Computed values

When La<sub>3</sub>Mn<sub>3</sub>Al<sub>2</sub>C<sub>2</sub> (space group P-4m2, no. 115) (at p = 8 GPa) is calculated with DFT (PBEsol), the relative volume change is -10.28 %.
We ran PBE+D3(BJ) on HfSn<sub>2</sub>S<sub>6</sub> (space group C2/m, no. 12) (at p = 1.5 GPa) and found that its first-shell S bond distance (max.) is 2.599 angstrom and its relative volume change is -4.215 %.
When Pt<sub>3</sub>SSe<sub>5</sub> (space group P3m1, no. 156) (ε<sub>biax</sub> = +2% in the (0001) plane) is calculated with r²SCAN+rVV10, the near-Fermi-level density of states (DOS, window half-width ≈ 0.2 eV) is 0.179 states/eV per atom.
We ran DFT (PBEsol) on Nb<sub>2</sub>AsP (space group Pc, no. 7) (+1.5% uniaxial strain parallel to [001]) and found that its volume is 16.5 Å³ per atom.
When Zn<sub>3</sub>SSe<sub>2</sub> (space group I-4m2, no. 119) (-3% axial strain along [001] at fixed cross-section) is calculated with MACE-MPA-0 (machine-learned potential), the softest optical mode frequency at q = 0 (negative if unstable) is 63.66 1/cm.
When InGa<sub>4</sub>P<sub>4</sub>Sb (space group R3m, no. 160) (-0.5% uniaxial strain parallel to [0001]) is calculated with DFT-LDA, the volume is 22.4 Å³ per atom.
When TiSiO4 (space group F-43m) (on the lattice of HfSiO4) is calculated with DFT (PBE), the theoretical minimum direct band gap is 3.535 eV.
When Zn<sub>3</sub>O<sub>2</sub>Se (space group Imm2, no. 44) is calculated with DFT (PBE), the mass density is 5.550 g/cm^3, the ⟨d<sub>NN</sub>⟩ is 2.081 angstrom, the length of lattice vector a is 3.539 angstrom, the b lattice parameter is 10.62 angstrom, the c-axis length is 4.889 angstrom and the mean Se-site bond distance (CN = 4) is 2.442 angstrom.